First-principles data

We ran r2SCAN on ordered SnS1.75Te0.25 in #160 and found that its hole eff. mass (directional harmonic avg.) is 0.860 mₑ.

We ran PBEsol on ordered Sn0.5Si0.5HfO4 in #71 and found that its hole eff. mass (directional harmonic avg.) is 1.619 mₑ, its Voigt–Reuss–Hill shear modulus is 99.87 GPa, its aggregate Young's modulus Y (VRH) is 260.4 GPa, its isotropic Poisson ratio (VRH) is 0.304 and its polycrystalline longitudinal sound velocity is 6.736 km s⁻¹.

We ran TASK on As2S2Se in #166 and found that its hole eff. mass (directional harmonic avg.) is 0.561 mₑ.

When ordered Ba0.25Sr0.25Ca0.5O2 in #12 is calculated with r2SCAN (remark: doubtful), the hole eff. mass (directional harmonic avg.) is 2.055 mₑ.

We ran r²SCAN+rVV10 on Zn4Mg3Se7 in #146 and found that its hole eff. mass (directional harmonic avg.) is 0.393 mₑ.

When HfBaLi2O4 in #121 is calculated with PBEsol, the hole eff. mass (directional harmonic avg.) is 1.375 mₑ, the Voigt–Reuss–Hill shear modulus is 29.10 GPa, the aggregate Young's modulus Y (VRH) is 77.24 GPa, the c11 is 146.3 GPa and the c12 is 57.04 GPa.

We ran r2SCAN on HfSiC2 in #186 and found that its hole eff. mass (directional harmonic avg.) is 0.503 mₑ.

When SbGa3Se4Te2 in #8 is calculated with PBEsol (remark: doubtful), the hole eff. mass (directional harmonic avg.) is 0.572 mₑ.

We ran PBEsol on CaZn2TeO6 in R3 and found that its hole eff. mass (directional harmonic avg.) is 3.362 mₑ, its Voigt–Reuss–Hill shear modulus is 51.98 GPa, its aggregate Young's modulus Y (VRH) is 138.1 GPa, its c11 is 231.3 GPa and its c12 is 120.1 GPa.

When Al3PAsSb in #156 is calculated with optPBE-vdW, the hole eff. mass (directional harmonic avg.) is 0.247 mₑ.

When IrZrLiSi in #216 is calculated with MS2, the hole eff. mass (directional harmonic avg.) is 0.668 mₑ.

When CdNa2Te2 in #156 is calculated with SOGGA, the hole eff. mass (directional harmonic avg.) is 0.247 mₑ.

We ran GLLB-SC on ordered GeI0.75Br1.25 in #8 (remark: doubtful) and found that its hole eff. mass (directional harmonic avg.) is 1.555 mₑ.

We ran HISS on IrCdRbBr4Cl2 in #5 (remark: doubtful) and found that its hole eff. mass (directional harmonic avg.) is 2.264 mₑ.

We ran LDA on Ca3SSe2 in #164 and found that its hole eff. mass (directional harmonic avg.) is 0.412 mₑ.

When ordered ZnS0.5Se0.25Te0.25 in #8 is calculated with r2SCAN, the hole eff. mass (directional harmonic avg.) is 0.373 mₑ, the Voigt–Reuss–Hill shear modulus is 30.04 GPa, the aggregate Young's modulus Y (VRH) is 78.07 GPa, the isotropic Poisson ratio (VRH) is 0.300 and the polycrystalline longitudinal sound velocity is 4.623 km s⁻¹.

We ran r2SCAN on GaInOSe2 in #9 (remark: doubtful: it relaxed to a cell whose proportions differ from the given one's by over 8%) and found that its hole eff. mass (directional harmonic avg.) is 1.158 mₑ, its Voigt–Reuss–Hill shear modulus is 9.10 GPa, its aggregate Young's modulus Y (VRH) is 22.36 GPa, its isotropic Poisson ratio (VRH) is 0.229 and its polycrystalline longitudinal sound velocity is 2.318 km s⁻¹.

When VCsCl6 in #148 is calculated with BEEF-vdW (remark: doubtful), the hole eff. mass (directional harmonic avg.) is 4.513 mₑ.

We ran PBEsol on MgCa2TeO6 in #12 (remark: doubtful) and found that its hole eff. mass (directional harmonic avg.) is 1.810 mₑ.

When HfHgCuNaSSe3 in #1 is calculated with r2SCAN, the hole eff. mass (directional harmonic avg.) is 1.541 mₑ.

We ran r2SCAN on ordered Zn0.5Cd0.5HOF in #6 (remark: doubtful) and found that its hole eff. mass (directional harmonic avg.) is 1.631 mₑ.

We ran r²SCAN+D3(BJ)-ATM on ordered NaAgCl1.5Br0.5 in #123 and found that its hole eff. mass (directional harmonic avg.) is 0.592 mₑ, its maximum zone-centre phonon frequency ω_max of the modelled cell is 216.4 cm-1 and its mixing energy relative to Na4Cl3Br and Ag4Cl3Br in the Pm-3m structure is 7.109 meV per atom.

We ran optPBE-vdW on KH4WNS4 in #82 (remark: doubtful) and found that its hole eff. mass (directional harmonic avg.) is 2.594 mₑ.

When Zn5CdSe2Te4 in #156 is calculated with LDA, the hole eff. mass (directional harmonic avg.) is 0.200 mₑ.